Simulation summary

Zr2AuAl2 (P4/mbm), (100) surface, 19.7 Å film / HISS+SOC / electron work function 3.83 eV
(110)-oriented L10 VPt surface, 5.7 Å thick film / hybrid DFT (HSE06) / electron work function 4.72 eV
GeC (P2/m), free-standing 2D crystal, N = 2 layers / r2SCAN+D3(BJ) / electron work function 4.42 eV
TaWMoSi6 (I4mm), (110) surface, 6.8 Å film / DFT-PBEsol / electron work function 4.30 eV